Calculated properties

hydroxylated m-ZrO2(001) surface with 7.5 nm⁻² of bridging OH, reaction O-Zr(C5H5)(NMe2)2* + H2O → O-Zr(C5H5)(NMe2)(OH)* + HNMe2 (co-reactant's ligand exchange; following O-H* + ZrCp(NMe2)3 → O-Zr(C5H5)(NMe2)2* + HNMe2; the grafted Zr is bonded to two O and one OH of the surface), in-plane supercell area of 1.07 nm² by HSE06-D3(BJ)//r²SCAN+rVV10 -> computed gap of the thin slab with its surface states (before the step) 4.03 eV, highest occupied level of the slab (before the step, relative to vacuum) -5.85 eV, lowest unoccupied level of the slab (before the step, relative to vacuum) -1.82 eV, computed gap of the thin slab with its surface states (at the transition state) 3.85 eV, computed gap of the thin slab with its surface states (after the step, with any gaseous product gone) 4.08 eV, highest occupied level of the slab (after the step, with any gaseous product gone, relative to vacuum) -6.46 eV
H-covered Si0.5Ge0.5(100) surface (2×1, 1 H on each dimer atom), etch step (*Ge)(*Si)(*SiH)GeF + HF(g) + H2O(g) → (*Ge)(*SiH)GeF2 + *SiH + H2O(g) (HF breaking the Ge-Si back bond, with H2O as the proton's relay), bond cleavage at the Ge initially bound to F (1.77 Å), Si (2.40 Å), Si (2.47 Å) and Ge (2.44 Å), the broken bond being 2.40 Å long, 1.22 nm² cell by HSE06-D3(BJ)//r²SCAN+rVV10 (remark: its k-points omit Γ, so the gap may be too wide; one random arrangement of the alloy) -> computed gap of the thin slab with its surface states (before the step) 2.03 eV, highest occupied level of the slab (before the step, relative to vacuum) -5.60 eV, lowest unoccupied level of the slab (before the step, relative to vacuum) -3.57 eV, computed gap of the thin slab with its surface states (at the transition state) 1.90 eV, computed gap of the thin slab with its surface states (after the step, with any gaseous product gone) 2.16 eV, highest occupied level of the slab (after the step, with any gaseous product gone, relative to vacuum) -5.88 eV